First-principles data

Crystal; Space group; Method; Remark; Heat of formation [eV atom⁻¹]
Ge1 La2 Ni8 Si1; No. 71; MS1; doubtful: it includes the strain energy of another functional's geometry; -0.5
Ge1 Sr4 Te5; No. 139; DFT (PBEsol); -; -1.4
Cd2 Ir1; No. 225; DFT (LDA); -; 0.4
Ag2 Cu3 Ge1; No. 166; r²SCAN+SOC; -; 0.0
Mg2ScCu; P4mm; r²SCAN+SOC; -; -0.1
Cd7S2Se2Te3; R3m; PET-OMat-S+D3(BJ) (machine-learned potential); -; -0.5
Ca2 Cs1 Rb1 Sb2; No. 99; DFT (LDA); -; -0.9
Mn1 Si2; No. 123; DFT (r2SCAN); -; -0.2
C1 In1 Ta3; No. 63; DFT (PBEsol); -; -0.3
Au1 K5 O2 Te1; No. 123; BLYP; -; -1.2
N4 Se1 Sr8; No. 216; PET-OMat-S (machine-learned potential); -; -0.7
Ag1 Rh2 Y3; No. 123; DFT (PBEsol); -; -0.7
Lu1 O4 Ta1; No. 88; DFT (r2SCAN); -; -3.5
Hg1 Mg2 S6 Zn3; No. 156; DFT (LDA); -; -1.0
Co1 Nb1 Pd1; No. 44; DFT (PBEsol); -; -0.2
Ti2V3S4Se6; P3m1; rVV10; -; -0.9